Simulation summary

When the Y_Hf–Li_i center in baddeleyite-type hafnium(IV) oxide is calculated with DFT-HSE06 (remark: the host may rearrange around Y_Hf(+1)), the E_b for Fermi level at the host's own trapped hole's level (isolated defects minus complex) is -0.03 eV.